First-principles data

* W4Rh (space group I4/m): r2SCAN heat of formation 0.2 eV/atom
* Ba2SnPb3O6 (space group P1): r2SCAN heat of formation -1.8 eV/atom
* Nb1 Ni1 O6 V1 (space group P1): RPA@r²SCAN (remark: doubtful: it includes the strain energy of another functional's geometry) heat of formation -2.2 eV/atom
* Al2 Ga1 Sb3 (space group Immm): PBEsol heat of formation 0.0 eV/atom
* Eu4SSe2Te (space group Cmmm): HSE06 heat of formation -2.2 eV/atom
* Pb3BeN2O (space group P4/mmm): BLYP heat of formation -0.1 eV/atom
* Al2 Co1 (space group Fm-3m): r2SCAN heat of formation -0.2 eV/atom
* La1 Zn3 (space group P63/mmc): PET-MAD-S 1.6 (machine-learned potential) heat of formation -0.4 eV/atom
* Ga3 N4 Y1 (space group R3m): r²SCAN+D3(BJ)-ATM heat of formation -0.8 eV/atom
* Ge2 Ni2 S1 Te3 (space group R3m): r²SCAN+rVV10 heat of formation -0.1 eV/atom
* reidite (ZrSiO4) (space group I41/a): AM05 (remark: doubtful: it includes the strain energy of another functional's geometry) heat of formation -3.1 eV/atom; vs lab value: ZrSiO4 (zircon, I41/amd): formation enthalpy -2023.8 kJ/mol (298 K)
* Cu3 S1 Se3 V1 (space group R3m): r2SCAN heat of formation -0.6 eV/atom